Simulation summary

We ran MACE-MPA-0 (machine-learned potential) on trigonal Fe1 Li2 O2 [P$\bar{3}$m1] (remark: without LO-TO splitting) and found that its highest optical phonon frequency at Γ is 545 cm^-1.
We ran HSE06 on CdZnO2 [P-4m2] (-1.2% biaxial strain in the (001) plane) and found that its calculated smallest direct gap is 1.428 eV.
When trigonal Na1 P1 Se1 Te1 [P3m1] is calculated with MACE-MPA-0 (machine-learned potential), the volume is 31 Å³ per atom.
When monoclinic Ga$_2$S$_3$ [Cc] is calculated with r²SCAN, the effective mass of electrons is 0.28 m0.